[transition-state theory on ωB97M-V//r2SCAN+rVV10] amorphous HfO2 surface with an OH density of 6.7 nm⁻², reaction Hf(NEtMe)4 → HfC12H32N4(H)* (in which the surface's O-H bond parts, with what it took from the surface in brackets; Hf(NEtMe)4 = tetrakis(ethylmethylamido)hafnium) at a full inhibitor layer of trimethoxy(propyl)silane (bound by Si(nPr)(OMe)3 + H* → SiC5H13O2* + CH4O; 2.5 per nm²), supercell area 1.19 nm², p_gas = 10 Pa (remark: not checked against measurements; an unconfirmed saddle; one patch of a glass that a learned potential made; other bonds change too; the product can fall back, so it assumes a further step that takes 1 s; with estimated vibrations): log10 of the net rate per site in s⁻¹, ignoring competing reactions (250 °C) = -19.3, log10 of the net rate per site in s⁻¹, ignoring competing reactions (350 °C) = -19.1
[transition-state theory on HSE06-D3(BJ)//r2SCAN+rVV10] methylated amorphous SiO2 (a model of SiOCH), with 2.8 Si-CH3 and 1.4 OH per nm², reaction O-H* + Ir(MeCp)(chd) → O-Ir(chd)* + MeCpH (Ir(MeCp)(chd) = (1,3-cyclohexadiene)(methylcyclopentadienyl)iridium), 1.45 nm² cell, gas at 10 Pa (remark: r2SCAN+rVV10 missed its lab check on sticking probabilities; one patch of a glass that a learned potential made; the slab may have a lower form): log10 of the net rate per site in s⁻¹, ignoring competing reactions (150 °C) = -12.7, log10 of the net rate per site in s⁻¹, ignoring competing reactions (250 °C) = -9.6, log10 of the net rate per site in s⁻¹, ignoring competing reactions (350 °C) = -7.7, log10 of the net rate per site in s⁻¹, ignoring competing reactions (450 °C) = -6.6
[transition-state theory on r2SCAN+rVV10] clean copper (111) surface, reaction Ru(chd)(CO)3 → Ru(chd)(CO)2* + CO* (Ru(chd)(CO)3 = tricarbonyl(1,3-cyclohexadiene)ruthenium) at a full inhibitor layer of 3-hexyne (bound by hexyne → C6H9* + ½ H2; 2.7 per nm²), less one molecule per cell,, supercell area 1.48 nm², p_gas = 10 Pa (remark: not checked against measurements; the inhibitors move aside, over an unknown barrier; the product can fall back, so it assumes a further step that takes 1 s; with estimated vibrations): log10 of the net rate per site in s⁻¹, ignoring competing reactions (150 °C) = 0.8, log10 of the net rate per site in s⁻¹, ignoring competing reactions (250 °C) = -2.1, log10 of the net rate per site in s⁻¹, ignoring competing reactions (350 °C) = -4.0